Relaxed structures from a DFT study of Cu on Si's site at the 90° Shockley partial in Si (Fd-3m)

They can include metastable forms and reference structures, such as a clean host or a free molecule. Learned potentials proposed many of the starting structures, and made any amorphous part.

The defect in the dipole's cell (CuSi575, charge -1), relaxed in r2SCAN:
576
Lattice="18.8602 -18.9094 0.0129 21.0645 18.9094 -0.0214 0 0 15.3992" pbc="T T T"
Si 21.809 -15.348 0.009
Si 21.728 -12.99 0.009
Si 23.914 -12.161 0.011
Si 10.542 -9.862 0.01
Si 17.256 -9.847 0.007
Si 23.9 -9.818 0.011
Si 19.486 -9.056 0.009
Si 19.533 -6.694 0.013
Si 26.141 -6.698 0.011
Si 8.258 -5.877 0.005
Si 15.076 -5.899 0.005
Si 21.765 -5.898 0.012
Si 28.353 -5.946 0.034
Si 15.181 -3.532 0.006
Si 21.888 -3.541 0.015
Si 3.667 -2.752 0.008
Si 17.46 -2.761 0.01
Si 24.129 -2.744 0.01
Si 17.76 -0.413 0.019
Si 24.426 -0.395 -0.003
Si 1.05 0.395 0.002
Si 20.003 0.393 0.007
Si 20.266 2.744 0.014
Si 26.976 2.733 0.02
Si 7.33 2.791 -0.002
Si 13.743 2.887 0.019
Si 22.513 3.545 0.019
Si 15.955 3.591 0.012
Si 16.017 5.925 0.012
Si 22.616 5.904 0.011
Si 29.328 5.871 0.039
Si 31.586 6.644 -0.008
Si 18.226 6.7 0.006
Si 24.857 6.689 0.016
Si 18.248 9.045 0.002
Si 11.641 9.054 -0.008
Si 24.888 9.055 0.004
Si 13.856 9.791 0.031
Si 20.453 9.846 -0.004
Si 27.122 9.841 0.011
Si 20.416 12.202 -0.014
Si 27.098 12.215 -0.005
Si 16.021 12.911 -0.014
Si 22.623 12.998 -0.014
Si 28.42 -3.605 0.061
Si 30.626 -2.888 0.122
Si 3.323 -0.395 0.065
Si 7.62 0.429 0.066
Si 29.267 3.49 0.074
Si 13.835 12.115 0.06
Si 13.354 0.605 0.267
Si 31.028 -0.612 0.63
Si 11.136 0.612 1.255
Si 33.259 -0.602 1.605
Si 11.726 -3.423 1.805
Si 37.613 0.384 1.827
Si 10.573 2.862 1.76
Si 16.284 -16.158 1.909
Si 18.491 -15.354 1.924
Si 18.403 -12.996 1.927
Si 25.016 -12.959 1.921
Si 13.88 -12.262 1.926
Si 20.614 -12.203 1.931
Si 13.888 -9.867 1.922
Si 20.594 -9.845 1.932
Si 27.187 -9.821 1.911
Si 16.131 -9.066 1.935
Si 29.407 -9.104 1.931
Si 9.427 -9.034 1.938
Si 22.804 -9.043 1.937
Si 29.408 -6.785 1.943
Si 16.175 -6.689 1.94
Si 22.843 -6.692 1.94
Si 9.435 -6.63 1.925
Si 18.426 -5.91 1.94
Si 25.059 -5.908 1.935
Si 11.691 -5.822 1.866
Si 25.157 -3.555 1.946
Si 4.826 -3.526 1.937
Si 18.541 -3.547 1.946
Si 33.735 -2.887 1.897
Si 20.796 -2.753 1.94
Si 7.053 -2.701 1.949
Si 14.069 -2.704 1.911
Si 21.05 -0.399 1.942
Si 23.31 0.4 1.918
Si 16.973 2.742 1.941
Si 4.06 2.763 1.924
Si 23.606 2.751 1.947
Si 32.699 3.374 1.908
Si 19.198 3.537 1.943
Si 6.214 3.608 1.9
Si 12.709 3.721 1.924
Si 32.702 5.794 1.908
Si 19.299 5.892 1.932
Si 25.973 5.893 1.943
Si 12.732 6.028 1.933
Si 14.952 6.715 1.94
Si 21.521 6.696 1.935
Si 8.336 6.766 1.863
Si 14.959 9.038 1.948
Si 21.554 9.056 1.925
Si 28.256 9.055 1.943
Si 17.155 9.829 1.929
Si 23.776 9.853 1.926
Si 17.118 12.171 1.92
Si 23.751 12.217 1.915
Si 19.302 12.988 1.909
Si 25.973 13.019 1.918
Si 19.197 15.343 1.889
Si 21.38 16.147 1.895
Si 21.014 18.5 1.875
Si 31.602 -6.027 2.011
Si 27.371 -2.783 1.973
Si 14.54 -0.377 2.014
Si 27.572 -0.418 1.96
Si 4.459 0.416 1.985
Si 16.764 0.389 1.97
Si 30.348 2.644 2.022
Si 25.885 3.52 1.959
Si 28.23 6.663 1.975
Si 31.578 -3.701 2.069
Si 6.776 -0.336 2.099
Si 29.771 0.331 2.339
Si 11.238 -0.343 3.467
Si 34.231 0.333 3.611
Si 36.539 -0.419 3.741
Si 9.46 3.681 3.694
Si 19.622 -16.147 3.849
Si 15.051 -13.015 3.845
Si 26.089 -9.07 3.844
Si 12.775 -9.031 3.841
Si 12.798 -6.63 3.822
Si 34.808 -3.609 3.848
Si 8.308 -3.381 3.849
Si 3.645 -2.758 3.849
Si 10.663 -2.648 3.753
Si 3.299 -0.401 3.845
Si 1.055 0.401 3.803
Si 33.964 2.699 3.802
Si 13.685 2.775 3.832
Si 36.187 3.526 3.813
Si 9.444 6.005 3.765
Si 31.599 6.636 3.845
Si 18.242 9.022 3.847
Si 20.444 9.836 3.848
Si 20.411 12.194 3.833
Si 27.14 12.272 3.842
Si 16.018 12.953 3.844
Si 22.615 12.991 3.835
Si 22.51 15.349 3.82
Si 18.098 16.146 3.814
Si 21.811 -15.344 3.859
Si 21.721 -12.993 3.857
Si 17.276 -12.217 3.852
Si 23.916 -12.195 3.856
Si 10.544 -9.867 3.856
Si 17.261 -9.851 3.855
Si 23.889 -9.852 3.858
Si 19.487 -9.062 3.858
Si 19.531 -6.702 3.862
Si 26.099 -6.742 3.86
Si 28.314 -6.041 3.862
Si 15.063 -5.872 3.864
Si 21.756 -5.905 3.865
Si 8.321 -5.795 3.859
Si 28.336 -3.732 3.88
Si 15.143 -3.495 3.873
Si 21.867 -3.549 3.868
Si 24.093 -2.758 3.871
Si 17.442 -2.749 3.875
Si 17.738 -0.4 3.938
Si 24.3 -0.401 3.872
Si 13.439 0.419 3.908
Si 20.008 0.392 3.903
Si 26.512 0.375 3.86
Si 20.272 2.744 3.871
Si 26.976 2.708 3.902
Si 7.283 2.894 3.853
Si 15.907 3.532 3.863
Si 22.517 3.545 3.871
Si 29.345 5.832 3.913
Si 15.999 5.879 3.859
Si 22.624 5.909 3.86
Si 18.211 6.672 3.856
Si 24.865 6.701 3.862
Si 11.639 6.764 3.855
Si 11.639 9.083 3.863
Si 24.903 9.075 3.851
Si 13.859 9.8 3.872
Si 27.141 9.884 3.855
Si 13.845 12.123 3.898
Si 30.474 -2.879 4.008
Si 29.312 3.429 3.978
Si 7.69 0.603 4.117
Si 29.9 -0.63 4.523
Si 9.896 0.604 5.12
Si 27.717 -0.609 5.59
Si 10.436 2.847 5.627
Si 11.717 -3.432 5.739
Si 33.415 -0.43 5.652
Si 37.679 0.396 5.663
Si 8.349 6.746 5.716
Si 17.125 12.146 5.75
Si 19.215 15.343 5.737
Si 21.398 16.15 5.746
Si 21.082 18.512 5.715
Si 16.281 -16.155 5.765
Si 18.489 -15.358 5.777
Si 18.402 -12.998 5.781
Si 25.013 -12.944 5.796
Si 13.933 -12.207 5.773
Si 20.612 -12.208 5.785
Si 20.588 -9.852 5.787
Si 13.915 -9.83 5.765
Si 27.193 -9.83 5.765
Si 22.797 -9.058 5.784
Si 29.4 -9.069 5.797
Si 9.428 -9.039 5.783
Si 16.152 -9.048 5.779
Si 16.191 -6.68 5.78
Si 22.829 -6.711 5.792
Si 29.403 -6.746 5.809
Si 9.435 -6.638 5.78
Si 31.611 -6.016 5.828
Si 18.439 -5.906 5.788
Si 25.04 -5.94 5.789
Si 11.686 -5.829 5.761
Si 25.11 -3.604 5.801
Si 4.807 -3.538 5.77
Si 18.555 -3.548 5.792
Si 27.32 -2.896 5.795
Si 20.808 -2.751 5.801
Si 33.705 -2.797 5.755
Si 7.02 -2.702 5.764
Si 14.031 -2.699 5.822
Si 21.092 -0.402 5.822
Si 4.286 0.408 5.805
Si 23.333 0.403 5.828
Si 16.959 2.736 5.795
Si 4.059 2.774 5.774
Si 23.606 2.755 5.801
Si 19.192 3.529 5.793
Si 25.876 3.534 5.808
Si 32.845 3.505 5.767
Si 6.219 3.629 5.796
Si 12.652 3.575 5.757
Si 12.698 5.92 5.766
Si 19.297 5.887 5.783
Si 25.97 5.902 5.791
Si 32.776 5.881 5.763
Si 14.918 6.668 5.778
Si 21.52 6.689 5.784
Si 28.222 6.685 5.804
Si 14.946 9.001 5.782
Si 21.552 9.05 5.773
Si 28.252 9.068 5.779
Si 17.146 9.803 5.765
Si 23.774 9.845 5.775
Si 23.743 12.21 5.762
Si 19.305 12.985 5.755
Si 25.963 13.009 5.764
Si 31.585 -3.691 5.879
Si 6.504 -0.37 5.874
Si 16.611 0.395 5.866
Si 30.623 2.682 5.877
Si 14.281 -0.339 5.955
Si 31.241 0.369 6.122
Si 9.802 -0.373 7.308
Si 34.512 0.368 7.547
Si 34.827 -3.65 7.641
Si 10.408 -2.679 7.594
Si 36.714 -0.414 7.621
Si 26.854 0.335 7.641
Si 9.454 3.673 7.588
Si 9.434 5.996 7.644
Si 19.617 -16.149 7.708
Si 21.808 -15.348 7.713
Si 15.062 -12.997 7.704
Si 21.727 -12.99 7.711
Si 17.284 -12.202 7.71
Si 23.914 -12.16 7.713
Si 10.549 -9.857 7.709
Si 17.265 -9.835 7.711
Si 23.9 -9.818 7.713
Si 12.787 -9.047 7.692
Si 19.492 -9.049 7.714
Si 26.109 -9.035 7.692
Si 12.822 -6.663 7.673
Si 19.537 -6.688 7.719
Si 26.142 -6.694 7.713
Si 8.257 -5.876 7.703
Si 15.081 -5.895 7.708
Si 21.768 -5.895 7.722
Si 28.354 -5.93 7.735
Si 8.181 -3.503 7.692
Si 15.186 -3.529 7.711
Si 21.89 -3.535 7.73
Si 17.467 -2.759 7.72
Si 3.667 -2.749 7.711
Si 24.131 -2.743 7.733
Si 17.774 -0.412 7.737
Si 24.519 -0.402 7.691
Si 1.046 0.396 7.716
Si 20.024 0.39 7.738
Si 20.271 2.742 7.722
Si 27.04 2.705 7.688
Si 34 2.703 7.696
Si 7.326 2.792 7.698
Si 13.74 2.886 7.719
Si 22.517 3.54 7.726
Si 29.336 3.462 7.736
Si 36.207 3.545 7.686
Si 15.953 3.591 7.712
Si 16.015 5.925 7.71
Si 22.618 5.901 7.713
Si 29.356 5.851 7.706
Si 11.639 6.737 7.686
Si 18.225 6.7 7.704
Si 24.859 6.686 7.716
Si 31.606 6.653 7.688
Si 18.248 9.045 7.697
Si 11.641 9.06 7.696
Si 24.889 9.054 7.703
Si 13.862 9.782 7.702
Si 20.452 9.849 7.695
Si 27.122 9.845 7.706
Si 13.852 12.102 7.714
Si 20.417 12.205 7.685
Si 27.097 12.218 7.693
Si 16.03 12.923 7.663
Si 22.623 13.002 7.687
Si 22.525 15.361 7.679
Si 18.111 16.131 7.657
Si 28.413 -3.586 7.75
Si 30.63 -2.872 7.848
Si 3.32 -0.393 7.771
Si 7.612 0.429 7.764
Si 13.35 0.604 7.967
Si 31.14 -0.606 8.279
Si 11.131 0.611 8.953
Si 33.327 -0.648 9.275
Si 11.724 -3.422 9.504
Si 10.571 2.862 9.459
Si 16.29 -16.153 9.632
Si 18.495 -15.349 9.636
Si 18.409 -12.991 9.634
Si 25.017 -12.957 9.624
Si 13.888 -12.25 9.627
Si 20.619 -12.196 9.635
Si 13.895 -9.858 9.624
Si 20.603 -9.838 9.636
Si 27.188 -9.818 9.614
Si 16.136 -9.059 9.637
Si 29.402 -9.09 9.635
Si 9.429 -9.033 9.635
Si 22.814 -9.032 9.64
Si 29.411 -6.768 9.649
Si 16.181 -6.683 9.644
Si 22.864 -6.679 9.645
Si 9.435 -6.629 9.624
Si 18.433 -5.904 9.646
Si 25.083 -5.888 9.643
Si 11.69 -5.821 9.566
Si 4.824 -3.527 9.639
Si 33.766 -2.932 9.574
Si 14.066 -2.703 9.612
Si 23.428 0.386 9.643
Si 37.651 0.391 9.601
Si 16.971 2.747 9.643
Si 23.639 2.744 9.639
Si 4.06 2.764 9.627
Si 32.708 3.394 9.608
Si 19.197 3.541 9.643
Si 25.922 3.498 9.633
Si 6.213 3.609 9.603
Si 12.707 3.722 9.623
Si 32.716 5.807 9.608
Si 19.297 5.896 9.632
Si 25.988 5.876 9.629
Si 12.73 6.029 9.632
Si 14.949 6.721 9.634
Si 21.52 6.697 9.633
Si 28.243 6.655 9.644
Si 8.335 6.769 9.565
Si 14.956 9.045 9.638
Si 28.26 9.049 9.627
Si 21.553 9.058 9.624
Si 17.154 9.83 9.619
Si 23.776 9.853 9.624
Si 17.118 12.17 9.606
Si 23.749 12.218 9.616
Si 19.303 12.984 9.61
Si 25.972 13.018 9.619
Si 19.201 15.336 9.594
Si 21.383 16.146 9.603
Si 21.038 18.501 9.616
Si 31.63 -6.092 9.666
Si 31.63 -3.798 9.732
Si 18.552 -3.54 9.655
Si 25.208 -3.532 9.656
Si 7.05 -2.701 9.65
Si 20.813 -2.747 9.656
Si 27.432 -2.748 9.691
Si 14.536 -0.376 9.714
Si 21.125 -0.399 9.659
Si 27.793 -0.402 9.679
Si 4.456 0.417 9.691
Si 16.758 0.394 9.672
Si 30.382 2.647 9.693
Si 6.774 -0.337 9.801
Si 30.021 0.331 10.074
Si 11.234 -0.343 11.164
Si 34.111 0.284 11.341
Si 9.46 3.679 11.394
Si 15.036 -13.029 11.549
Si 12.774 -9.029 11.541
Si 26.11 -9.036 11.546
Si 12.797 -6.629 11.522
Si 34.815 -3.653 11.538
Si 8.307 -3.383 11.548
Si 10.66 -2.648 11.452
Si 36.479 -0.442 11.464
Si 1.07 0.404 11.532
Si 33.916 2.661 11.516
Si 13.683 2.777 11.53
Si 36.151 3.507 11.523
Si 9.444 6.003 11.465
Si 31.595 6.644 11.538
Si 24.873 6.693 11.548
Si 18.236 9.029 11.546
Si 24.906 9.068 11.544
Si 20.442 9.836 11.548
Si 27.145 9.873 11.548
Si 20.407 12.192 11.537
Si 27.141 12.263 11.539
Si 16.02 12.922 11.54
Si 22.612 12.988 11.538
Si 22.507 15.344 11.528
Si 18.092 16.133 11.516
Si 19.628 -16.144 11.558
Si 21.817 -15.337 11.564
Si 21.73 -12.983 11.559
Si 17.266 -12.223 11.556
Si 23.925 -12.18 11.558
Si 10.545 -9.863 11.556
Si 17.26 -9.854 11.557
Si 23.908 -9.83 11.56
Si 19.49 -9.059 11.56
Si 19.544 -6.696 11.564
Si 26.153 -6.696 11.562
Si 15.062 -5.871 11.564
Si 21.775 -5.892 11.568
Si 28.364 -5.939 11.571
Si 8.32 -5.797 11.558
Si 28.506 -3.604 11.579
Si 15.141 -3.494 11.573
Si 21.907 -3.536 11.575
Si 3.643 -2.762 11.554
Si 30.692 -2.819 11.623
Si 17.44 -2.746 11.574
Si 24.149 -2.736 11.581
Si 3.308 -0.403 11.56
Si 17.743 -0.398 11.63
Si 24.479 -0.392 11.608
Si 13.433 0.421 11.605
Si 20.019 0.393 11.587
Si 26.772 0.374 11.631
Si 20.28 2.746 11.564
Si 27.008 2.73 11.594
Si 7.284 2.892 11.553
Si 15.903 3.542 11.562
Si 22.529 3.542 11.557
Si 29.308 3.474 11.632
Si 15.993 5.892 11.56
Si 22.628 5.906 11.553
Si 29.343 5.856 11.594
Si 18.208 6.679 11.555
Si 11.638 6.764 11.553
Si 11.637 9.083 11.56
Si 13.86 9.791 11.573
Si 13.843 12.107 11.596
Si 7.692 0.602 11.817
Cu 31.157 -0.575 11.891
Si 9.899 0.604 12.82
Si 33.083 -0.62 13.268
Si 10.438 2.847 13.327
Si 11.715 -3.433 13.438
Si 37.634 0.38 13.366
Si 8.349 6.744 13.415
Si 19.2 15.337 13.445
Si 21.056 18.505 13.422
Si 16.265 -16.166 13.462
Si 18.478 -15.36 13.477
Si 18.401 -12.998 13.481
Si 25.015 -12.945 13.495
Si 13.894 -12.239 13.472
Si 20.614 -12.201 13.484
Si 13.897 -9.852 13.464
Si 20.6 -9.84 13.486
Si 27.193 -9.834 13.463
Si 16.138 -9.062 13.478
Si 29.395 -9.073 13.494
Si 9.425 -9.04 13.482
Si 22.814 -9.034 13.483
Si 29.401 -6.753 13.503
Si 16.185 -6.69 13.478
Si 22.868 -6.678 13.489
Si 9.433 -6.64 13.48
Si 31.613 -6.061 13.55
Si 18.434 -5.911 13.484
Si 25.09 -5.882 13.486
Si 11.684 -5.829 13.46
Si 31.586 -3.759 13.546
Si 18.554 -3.551 13.485
Si 4.81 -3.545 13.47
Si 25.229 -3.526 13.497
Si 33.711 -2.89 13.459
Si 20.809 -2.751 13.489
Si 27.477 -2.765 13.502
Si 7.021 -2.705 13.464
Si 14.027 -2.698 13.52
Si 21.098 -0.401 13.499
Si 27.984 -0.442 13.53
Si 4.301 0.409 13.509
Si 23.343 0.405 13.489
Si 16.959 2.741 13.489
Si 4.065 2.773 13.474
Si 23.607 2.759 13.493
Si 32.746 3.439 13.467
Si 19.193 3.533 13.484
Si 25.874 3.542 13.495
Si 6.223 3.629 13.496
Si 12.654 3.575 13.456
Si 32.726 5.836 13.461
Si 12.699 5.92 13.464
Si 19.296 5.892 13.479
Si 25.966 5.907 13.487
Si 14.915 6.678 13.486
Si 21.522 6.688 13.478
Si 28.219 6.683 13.503
Si 14.938 9.014 13.497
Si 21.552 9.049 13.471
Si 28.251 9.065 13.482
Si 17.144 9.802 13.473
Si 23.776 9.84 13.47
Si 17.117 12.143 13.461
Si 23.745 12.204 13.46
Si 19.298 12.98 13.46
Si 25.965 13.002 13.463
Si 21.385 16.146 13.451
Si 6.513 -0.372 13.577
Si 14.276 -0.338 13.649
Si 16.603 0.399 13.552
Si 30.456 2.689 13.589
Si 30.422 0.334 13.864
Si 9.808 -0.373 15.009
Si 34.284 0.316 15.128
Si 10.41 -2.68 15.294
Si 36.566 -0.429 15.27
Si 9.457 3.672 15.287
Si 9.436 5.994 15.342
Si 19.618 -16.151 15.4
Si 15.039 -13.019 15.398
Si 17.267 -12.215 15.405
Si 12.779 -9.054 15.391
Si 26.107 -9.038 15.388
Si 12.818 -6.668 15.371
Si 34.804 -3.668 15.374
Si 8.183 -3.505 15.392
Si 26.711 0.376 15.358
Si 33.944 2.671 15.368
Si 36.167 3.52 15.374
Si 11.641 6.733 15.384
Si 22.524 15.356 15.376
Si 18.082 16.13 15.36
